Task: estimate the HSE06+MBD-FI (on r2SCAN+rVV10's structures) result for silver phosphide (AgP₁₅) (space group P-1, No. 2) (scheme: MBD-FI, parts: layers).
Answer: HSE06+MBD-FI exfoliation energy 19.9 meV Å⁻²

Task: estimate the HSE06+MBD-FI (on r2SCAN+rVV10's structures) result for Pb2Bi2Po2S3 (space group P-3m1) (scheme: MBD-FI, parts: layers).
Answer: HSE06+MBD-FI exfoliation energy 15.7 meV Å⁻²